{"compound": "H interstitial in low-density amorphous InGaZnO₄ (5.53 g/cm³)", "system": "N = 168 atoms, sample 1", "method": "HSE06 (relaxed in HSE06) + transition-state theory with r²SCAN prefactors", "remark": "a learned potential made the glass; the activation energy is too high, to judge by measurements; the highest saddle's energy is only estimated", "base-10 logarithm of the defect diffusivity in cm²/s at 100 °C in the +1 charge state": -16.5, "base-10 logarithm of the defect diffusivity in cm²/s at 200 °C in the +1 charge state": -13.2, "base-10 logarithm of the defect diffusivity in cm²/s at 300 °C in the +1 charge state": -11.1, "base-10 logarithm of the defect diffusivity in cm²/s at 400 °C in the +1 charge state": -9.6}
{"compound": "oxygen vacancy in amorphous Ga–Zn–O (Ga:Zn = 1:2)", "system": "N = 156 atoms, sample 5", "method": "HSE06 (relaxed in HSE06) + transition-state theory with r²SCAN prefactors", "remark": "a learned potential made the glass; not checked against measurements", "base-10 logarithm of the defect diffusivity in cm²/s at 100 °C in the +2 charge state": -21.5, "base-10 logarithm of the defect diffusivity in cm²/s at 200 °C in the +2 charge state": -16.9, "base-10 logarithm of the defect diffusivity in cm²/s at 300 °C in the +2 charge state": -13.8, "base-10 logarithm of the defect diffusivity in cm²/s at 400 °C in the +2 charge state": -11.7}
{"compound": "interstitial H in amorphous In-Ga-Zn-O with an In:Ga:Zn atomic ratio of 1:1:2", "system": "N = 162 atoms, sample 1", "method": "DD-PBE0 + transition-state theory with r²SCAN prefactors", "remark": "a learned potential made the glass; the activation energy is too high, to judge by measurements", "base-10 logarithm of the defect diffusivity in cm²/s at 100 °C in the +1 charge state": -17.9, "base-10 logarithm of the defect diffusivity in cm²/s at 200 °C in the +1 charge state": -14.4, "base-10 logarithm of the defect diffusivity in cm²/s at 300 °C in the +1 charge state": -12.2, "base-10 logarithm of the defect diffusivity in cm²/s at 400 °C in the +1 charge state": -10.7}
{"compound": "interstitial H in amorphous In-Ga-Zn-O with an In:Ga:Zn atomic ratio of 2:2:1", "system": "N = 168 atoms, sample 3", "method": "HSE06 (relaxed in HSE06) + transition-state theory with r²SCAN prefactors", "remark": "a learned potential made the glass; the activation energy is too high, to judge by measurements", "base-10 logarithm of the defect diffusivity in cm²/s at 100 °C in the +1 charge state": -18.4, "base-10 logarithm of the defect diffusivity in cm²/s at 200 °C in the +1 charge state": -14.9, "base-10 logarithm of the defect diffusivity in cm²/s at 300 °C in the +1 charge state": -12.6, "base-10 logarithm of the defect diffusivity in cm²/s at 400 °C in the +1 charge state": -11.0}